When cubic Fe1 Ga1 Ni1 Ti1 (F-43m) is calculated with DFT-r2SCAN, the plasma frequency is 3.25 eV, the RMS Fermi velocity is 3.42 ×10⁵ m/s and the ρ0λ product is 16.7 ×10⁻¹⁶ Ω m².
We ran DFT-r2SCAN on tetragonal Ga4 Ge1 Pt3 Sr2 (P-4m2) and found that its ε2^inter(3 eV) is 6.6 and its ε2^inter(5 eV) is 6.2.
When cubic Ga1 Ir1 Ru1 Zr1 (F-43m) is calculated with DFT-r2SCAN, the bulk modulus B is 222 GPa.
We ran r2SCAN+rVV10 on monoclinic Cs2 Nd1 Pr1 S4 (P2/m) and found that its energy offset between the first and second valence bands is 0.00 eV.
We ran DFT-r2SCAN on monoclinic Ag4 In3 Sn2 (C2/m) and found that its worst-axis resistivity scaling figure of merit ρ0 × λ is 16.7 ×10⁻¹⁶ Ω m².
When Mg2HfPd9 (P4/mmm) is calculated with DFT-r2SCAN, the reflectance (λ = 450 nm) is 64 %, the reflectance (λ = 550 nm) is 64 %, the reflectance (λ = 633 nm) is 52 % and the reflectance (λ = 650 nm) is 51 %.
We ran DFT-r2SCAN on tetragonal B12 Ca1 Sr1 (P4/mmm) and found that its 11 component of the elastic stiffness tensor in Voigt notation is 444 GPa, its 12 component of the elastic stiffness tensor in Voigt notation is 9.6 GPa, its 13 component of the elastic stiffness tensor in Voigt notation is 9.5 GPa, its 33 component of the elastic stiffness tensor in Voigt notation is 444 GPa, its 44 component of the elastic stiffness tensor in Voigt notation is 60.9 GPa and its 66 component of the elastic stiffness tensor in Voigt notation is 63.7 GPa.
When monoclinic C6H8K2O8 (P21/c) is calculated with DFT-HSE06, the calculated VBM–CBM gap is 6.65 eV.
We ran DFT-r2SCAN on tetragonal Ag1 Ba2 Ge4 In3 (P-4m2) and found that its average imaginary part of the interband relative permittivity (800–2500 nm) is 22.
When monoclinic Co1 Ga1 Y2 (P21/m) is calculated with DFT-r2SCAN (remark: metallic, and in good metals electrons carry most of the heat), the B/G ratio is 2.90, the longitudinal elastic wave velocity (vl) is 4.05 km/s, the speed of sound (transverse waves) is 1.97 km/s, the average sound speed v_avg is 2.21 km/s, the characteristic Debye temperature Θ is 234 K and the minimum lattice thermal conductivity is 0.56 W/m·K.
We ran r2SCAN shifted to the HSE06 gap on monoclinic As2 K1 O8 Pu1 (C2/m) and found that its calculated energy difference ΔE (absorption onset minus band gap) is 0.12 eV, its E_onset (direct absorption, α = 10/μm) is 2.77 eV, its α at 589 nm (direct transitions only) is 0.00 per μm and its theoretical maximum power conversion efficiency of a 0.5 μm thick solar cell from direct absorption is 13.4 %.
We ran DFT-r2SCAN on hexagonal Ga3 In1 Sn3 (P63/m) and found that its mean atomic volume is 23.6 Å³ per atom.